First-principles data

Q: What does DD-r2SCAN give for the S–As complex (S_O–As_Si) in quartz (silica) (P3₂21) (in its lowest form at each charge) (remark: the supercell may bias an open shell's anisotropy; not checked against measurements)?
A: The strain derivative of the formation energy in charge state 0 under tensile biaxial strain in the (001) plane is -110 meV/%, the lowest slope of formation energy vs. tensile strain among defect orientations, uniaxial stress along [100], charge 0 is -57 meV/% and the maximum ∂E_form/∂ε over orientations, uniaxial tension along [100] with lateral relaxation, charge state 0 is -40 meV/%.

Q: What does DFT (r2SCAN) give for the Na–N complex (Na_Mg–N_O) in magnesium oxide (Fm-3m) (in its lowest form at each charge) (remark: the supercell may bias an open shell's anisotropy; not checked against measurements)?
A: The biaxial strain coefficient of the defect formation energy ((001) plane, tensile positive), lowest value over all orientations, charge state 0 is -121 meV/%, the maximum dE_f/dε over defect orientations for biaxial tensile strain in the (001) plane, charge state 0 is -109 meV/%, the lowest slope of formation energy vs. tensile strain among defect orientations, uniaxial stress along [110], charge 0 is -93 meV/% and the maximum ∂E_form/∂ε over orientations, uniaxial tension along [110] with lateral relaxation, charge state 0 is -22 meV/%.

Q: What does HSEsol give for the Mg–Mg complex (Mg_Al–Mg_Al) in alpha-alumina (in its lowest form at each charge) (remark: the supercell may bias an open shell's anisotropy; not checked against measurements)?
A: The strain derivative of the defect formation energy, dE_f/dε, for biaxial tension in the (001) plane, q = -1, E_F at the VBM is -333 meV/%, the dE_f/dε for uniaxial stress ∥ [100] (ε > 0 in tension, q = -1, E_F = E_VBM, min. over orientations) is -134 meV/% and the strain coefficient of the formation energy (tension positive) for uniaxial loading along [100] with free lateral relaxation, most positive over orientations, charge -1, Fermi level at E_V is -102 meV/%.

Q: What does DFT (r2SCAN) give for the Si–Ca complex (Si_Y–Ca_Y) in cubic yttrium oxide (in its lowest form at each charge) (remark: the supercell may bias an open shell's anisotropy; not checked against measurements)?
A: The min. slope of formation energy vs. (001) biaxial tensile strain across orientational variants of the defect, q = +1, E_F = VBM is 51 meV/%, the maximum dE_f/dε over defect orientations for biaxial tensile strain in the (001) plane, q = +1, E_F at the VBM is 115 meV/%, the dE_f/dε for uniaxial stress ∥ [110] (ε > 0 in tension, q = +1, E_F = E_VBM, min. over orientations) is 9 meV/% and the strain coefficient of the formation energy (tension positive) for uniaxial loading along [110] with free lateral relaxation, most positive over orientations, charge +1, Fermi level at E_V is 62 meV/%.